DFT results

When the initial uptake of MoCl5 after the inhibitor p-toluidine (100 Pa; a full layer wherever it stays) on bare Mo(110) versus amorphous Si3N4 with surface densities of 4.3 nm⁻² NH2 and 4.3 nm⁻² NH (partial pressure of the precursor: 10 Pa) is calculated with transition-state theory on r2SCAN+rVV10 (no better than guessing on published processes) (remark: this method missed its lab check on sticking probabilities; first steps on ideal surfaces, not a film's selectivity; one patch of a glass that a learned potential made; the slab has a lower form; this approach missed its lab check on selectivity; uptake on Mo(110) may be too high; uptake on Si3N4 may be too high), the log10 of the ratio of the uptake rate on Mo(110) to that on Si3N4 at 250 °C is 0.0, the log10 of the ratio of the uptake rate on Mo(110) to that on Si3N4 at 400 °C is 0.1 and the log10 of the ratio of the uptake rate on Mo(110) to that on Si3N4 at 550 °C is 0.5.